Calculated properties

When a Ba1 Ga1 Pt1(100) slab (space group P4/nmm) (slab thickness = 11.6 Å) is calculated with DFT-r2SCAN, the mean nearest-neighbour (NN) spacing is 2.784 Å, the vertical distance between the film's topmost and bottommost nuclei is 9.571 Å and the shortest interatomic distance is 2.480 Å.
We ran r2SCAN+SOC on the (10-10) surface of Y3AuZn2 (space group P-3m1) (13.0 Å film) and found that its specific surface energy is 1.25 J/m^2.
When Ni1 Ru1 (space group P3m1) is calculated with DFT-PBEsol, the N(E) within ~0.2 eV of E$_F$ is 1.320 states/eV per atom.
We ran MACE-MPA-0 (machine-learned potential) on Sc3Ru2Pt (space group P4/mmm) (remark: without LO-TO splitting) and found that its maximum zone-center phonon frequency (no LO-TO splitting) is 281 1/cm.
We ran DFT-HSE06 on Gd2 Ge1 Pd4 Si3 (space group Amm2) and found that its formation energy from the elements is -1.02 eV/atom.
When a Ba1 Ca1 Ga1(101) slab (space group P4/nmm) (slab thickness = 8.6 Å) is calculated with DFT-PBEsol, the N(E) within ~0.2 eV of E$_F$ is 1.580 states/eV per atom.
We ran r2SCAN+rVV10 on Co2 Ge3 Mo1 Ti3 (space group Amm2) and found that its formation energy from the elements is -0.56 eV/atom.
We ran SevenNet-l3i5 (machine-learned potential) on Fe5 Ni1 Pd1 Pt3 (space group P4mm) and found that its K$_0$ is 180 GPa.
We ran DFT-PBEsol on a neutral Al monovacancy in Al2 Mo5 Ti1 (space group R$\bar{3}$m) (cell size N$_{atoms}$ = 32) and found that its N(E) within ~0.4 eV of E$_F$ is 0.785 states/eV per atom.
We ran DFT-PBEsol on Br substituting for F in a sheet of TiF (1 in 18) and found that its N(E) within ~0.4 eV of E$_F$ is 0.406 states/eV per atom.
When a (0001) film of Mn3Co (about 8 Å thick, with Ni for the outermost Co) is calculated with v2-sregTM, the electron work function is 5.20 eV.
We ran vdW-DF2 on ZrTiIr2Co2Zn2 (space group P-4m2) and found that its N(E) within ~0.4 eV of E$_F$ is 0.405 states/eV per atom.
When Au1 Pd6 Zn2 (space group Fmmm) is calculated with vdW-DF3-opt1, the N(E) within ~0.2 eV of E$_F$ is 0.560 states/eV per atom.
We ran DFT-PBEsol on a Rb2 Se5 V1(001) slab (space group C2) (slab thickness = 14.8 Å) (remark: not the ground state) and found that its N(E) within ~0.2 eV of E$_F$ is 0.286 states/eV per atom and its maximum atom-resolved spin moment is 0.000 Bohr magnetons.
When a stannite copper cadmium germanium selenide(100) slab (space group I$\bar{4}$2m) (slab thickness = 14.3 Å) is calculated with DFT-PBEsol, the electron affinity χ is 4.97 eV.
We ran r2SCAN+D3(BJ) on a C2 Ge1 S1 Zr4(11$\bar{2}$0) slab (space group P$\bar{6}$m2) (slab thickness = 5.0 Å) and found that its N(E) within ~0.2 eV of E$_F$ is 0.501 states/eV per atom.
We ran DFT-PBEsol on a Sn atom occupying a Te lattice site in NiAs-type palladium monotelluride (1/16 substitution) and found that its N(E) within ~0.4 eV of E$_F$ is 0.509 states/eV per atom.
When NaSO2Br (space group P21/m) is calculated with OFR2, the CBM effective mass is 0.76 mₑ.
When a Ni atom occupying a Pt lattice site (site 3 of 5) in Bi1 Mg3 Pt12 (space group P4/mmm) (1/24 substitution) is calculated with DFT-PBEsol, the ΔE$_{sub}$ is 0.52 eV.
We ran rev-vdW-DF2 on Ca3AuSn3Ge2 (space group P-62m) and found that its N(E) within ~0.2 eV of E$_F$ is 0.404 states/eV per atom.
We ran DFT-HSE06 on a Hf2 N3 Zr2(110) slab (space group C2/m) (slab thickness = 9.2 Å) and found that its N(E) within ~0.2 eV of E$_F$ is 0.423 states/eV per atom.
When an Al1 Ir2 Mo1(110) slab (space group P4/mmm) (slab thickness = 8.0 Å) is calculated with rev-vdW-DF2, the N(E) within ~0.2 eV of E$_F$ is 0.764 states/eV per atom.
When Mn substituting for In in Nb3In (space group Pm-3n) (1 in 8) is calculated with DFT-r2SCAN, the N(E) within ~0.4 eV of E$_F$ is 1.127 states/eV per atom.
We ran DFT-r2SCAN on a Mn atom occupying a Nb lattice site (12-fold site) in B2 Nb3 (space group P4/mbm) (2.78% Mn doping) and found that its cell length a is 6.182 Å, its c is 3.289 Å, its average nearest-neighbor distance at the 12-coordinate dopant site is 2.671 Å and its relative variation of the volume per atom is -0.915 %.